DFT results

According to DFT-r2SCAN, MoFeSi (Pnma) has a density of 7.63 g/cm³, an energy above competing phases of 31 meV/atom, a cohesive energy of 5.29 eV/atom and a states at Fermi level of 0.52 per eV per atom.
According to DFT-r2SCAN, iron gallium germanide (Fe15GaGe4) (R-3m, rhombohedral) has a density of 8.32 g/cm³, an energy above competing phases of 65 meV/atom, a cohesive energy of 4.44 eV/atom and a states at Fermi level of 0.77 per eV per atom.
According to r2SCAN+U, CuMn2(PO4)2 (P-1, triclinic) has a density of 3.93 g/cm³ and an energy above competing phases of -17 meV/atom.
At the DFT-r2SCAN level, iron nickel boride (Fe5NiB2) (I4/mcm, tetragonal) shows a largest atomic moment of 2.61 μB, a magnetisation of 1.92 T, a size of the spin polarisation at Fermi level of 44 % and a lead of parallel spins over the best other order of 173 meV per magnetic atom.
At the DFT-r2SCAN level, the (101) surface of BaS3 (P-421m) shows an ionization potential of 4.58 eV.
At the DFT-r2SCAN level, Ca2RuIrO6 (C2/m) shows a formation energy of -1.98 eV per atom.
According to DFT-r2SCAN, rubidium strontium beryllium hydride (Rb2SrBe2H8) (R-3m, rhombohedral) has a density of 2.68 g/cm³, an energy above competing phases of 32 meV/atom and a cohesive energy of 2.68 eV/atom.
At the DFT (LDA) level, Mg3In (P63/mmc) shows a shear modulus of 13 GPa and a Young's modulus of 34.7 GPa.